Calculated properties

amorphous Al2O3 with 7.2 OH per 100 Å² of surface, reaction C3H9OSi* + H* → C3H10OSi at a full inhibitor layer of chlorotrimethylsilane (bound by SiMe3Cl + H* → SiC3H9* + HCl; 2.7 per nm²), 1.11 nm² cell by transition-state theory on HSE06-D3(BJ)//r2SCAN+rVV10 (remark: r2SCAN+rVV10 missed its lab check on layers' densities and losses; one patch of a glass that a learned potential made; the slab has a lower form) => forward activation energy from the Arrhenius equation at 250 °C 0.38 eV, log10 of the forward reaction rate constant in s⁻¹, T = 250 °C 9.2, log10 kr (reverse reaction, kr in s⁻¹) at 250 °C 12.3, −kB d ln k_des/d(1/T) of the gaseous product at 250 °C 1.02 eV, log10 of the desorption rate constant of the gaseous product in s⁻¹ at 250 °C 8.8
amorphous SiO2 with 4.1 OH per 100 Å² of surface, reaction C6H12BO3* + H* → C6H13BO3 at a full inhibitor layer of pinacolborane (bound by HBpin + H* → BC6H12O2* + H2; 2.8 per nm²), 1.45 nm² cell by transition-state theory on HSE06-D3(BJ)//r2SCAN+rVV10 (remark: r2SCAN+rVV10 missed its lab check on layers' densities and losses; one patch of a glass that a learned potential made; the reference surface relaxed to a lower form; the slab has a lower form) => forward activation energy from the Arrhenius equation at 250 °C 1.75 eV, log10 of the forward reaction rate constant in s⁻¹, T = 250 °C -4.4, log10 kr (reverse reaction, kr in s⁻¹) at 250 °C 9.1, −kB d ln k_des/d(1/T) of the gaseous product at 250 °C 0.58 eV, log10 of the desorption rate constant of the gaseous product in s⁻¹ at 250 °C 11.4
amorphous HfO2 with 6.7 OH per nm², reaction C2F3O2* + H* → CF3COOH at a full inhibitor layer of CF3COOH (bound by CF3COOH + OH* → C2O2F3* + H2O; 4.2 per nm²), 1.19 nm² cell by transition-state theory on HSE06-D3(BJ)//r2SCAN+rVV10 (remark: r2SCAN+rVV10 missed its lab check on layers' densities and losses; an upper limit; one patch of a glass that a learned potential made) => forward activation energy from the Arrhenius equation at 250 °C 1.60 eV, log10 of the forward reaction rate constant in s⁻¹, T = 250 °C -2.6
amorphous Ta2O5 with 4.7 OH per 100 Å² of surface, reaction AcOH* → AcOH at a full inhibitor layer of acetic acid (bound by AcOH + OH* → C2H3O2* + H2O; 3.9 per nm²), 1.27 nm² cell by transition-state theory on rev-vdW-DF2//r2SCAN+rVV10 (remark: r2SCAN+rVV10 missed its lab check on layers' densities and losses; an unconfirmed saddle; one patch of a glass that a learned potential made; the saddle may be that of another motion; the slab has a lower form; with estimated vibrations) => forward activation energy from the Arrhenius equation at 250 °C 0.94 eV, log10 of the forward reaction rate constant in s⁻¹, T = 250 °C 4.4, log10 kr (reverse reaction, kr in s⁻¹) at 250 °C 5.8
a-Si3N4 with 4.3 NH2/nm² and 4.3 NH/nm², reaction CHO2* + H* → H2 + CO2* at a full inhibitor layer of HCOOH (bound by HCOOH + NH2* → CHO2* + NH3; 4.3 per nm²), 1.16 nm² cell by transition-state theory on rev-vdW-DF2//r2SCAN+rVV10 (remark: r2SCAN+rVV10 missed its lab check on layers' densities and losses; its edge-sharing tetrahedra may be unusually reactive; one patch of a glass that a learned potential made; the slab has a lower form) => forward activation energy from the Arrhenius equation at 250 °C 3.29 eV, log10 of the forward reaction rate constant in s⁻¹, T = 250 °C -18.1, log10 kr (reverse reaction, kr in s⁻¹) at 250 °C 6.2
clean Cu(111) surface, reaction C4H10O3P* → C4H10O2P* + O* at a full inhibitor layer of butylphosphonic acid (bound by BuPO3H2 → PC4H10O3* + ½ H2; 5.4 per nm²), 1.48 nm² cell by transition-state theory on optB88-vdW//r2SCAN+rVV10 (remark: r2SCAN+rVV10 missed its lab check on layers' densities and losses; other bonds change too) => forward activation energy from the Arrhenius equation at 250 °C 2.31 eV, log10 of the forward reaction rate constant in s⁻¹, T = 250 °C -9.1, base-10 logarithm of the per-site forward rate in s⁻¹ at 250 °C, assuming no reverse reaction -9.1
hydroxylated ZrO2(-111) in the monoclinic phase, with 4.5 bridging OH/nm², reaction C2H5O* → C2H4 + O* + H* at a full inhibitor layer of ethanol (bound by EtOH + OH* → C2H5O* + H2O; 4.5 per nm²), 1.33 nm² cell by transition-state theory on r2SCAN+rVV10 (remark: this method missed its lab check on layers' densities and losses) => forward activation energy from the Arrhenius equation at 250 °C 1.65 eV, logarithmic forward prefactor log10(νf/s⁻¹) at 250 °C 12.8, log10 of the forward reaction rate constant in s⁻¹, T = 250 °C -3.0, log10 kr (reverse reaction, kr in s⁻¹) at 250 °C 4.8, −kB d ln k_des/d(1/T) of the gaseous product at 250 °C 0.28 eV, lg(A/s⁻¹), desorption of the gaseous product, T = 250 °C 15.6
Cu2O(100) with 5.6 bridging OH per nm² (a model of copper's native oxide), reaction C6H6N* + H* → aniline at a full inhibitor layer of aniline (bound by aniline + OH* → C6H6N* + H2O; 4.2 per nm²), 1.43 nm² cell by transition-state theory on HSE06-D3(BJ)//r2SCAN+rVV10 (remark: r2SCAN+rVV10 missed its lab check on layers' densities and losses; a higher saddle may lie on the way) => forward activation energy from the Arrhenius equation at 250 °C 1.96 eV, log10 of the forward reaction rate constant in s⁻¹, T = 250 °C -5.8
clean W(110) surface, reaction C4H7O* → C3H7* + CO* at a full inhibitor layer of butanoic acid (bound by nPrCOOH → C4H7O* + O* + ½ H2; 4.0 per nm²), 1.48 nm² cell by transition-state theory on optB88-vdW//r2SCAN+rVV10 (remark: r2SCAN+rVV10 missed its lab check on layers' densities and losses) => forward activation energy from the Arrhenius equation at 250 °C 1.73 eV, log10 of the forward reaction rate constant in s⁻¹, T = 250 °C -3.6, base-10 logarithm of the per-site forward rate in s⁻¹ at 250 °C, assuming no reverse reaction -3.6